C30H18O6 (P-1, no. 2) | r²SCAN+rVV10 | nearest neighbours (C–H) 1.08 Å | nearest neighbours (C–C) 1.36 Å | nearest neighbours (C–O) 1.36 Å
La2SeCl2 (R-3m, no. 166) | r²SCAN+rVV10 | mean interband ε2 from 800 to 2500 nm 2.7
K3IrO4 (I4/mmm, no. 139) | r²SCAN | mean spins with what they induce (Ir) 2 μB
C10H18Cl2CoN6 (P-1) | r²SCAN+rVV10 | volume 9.7 Å³/atom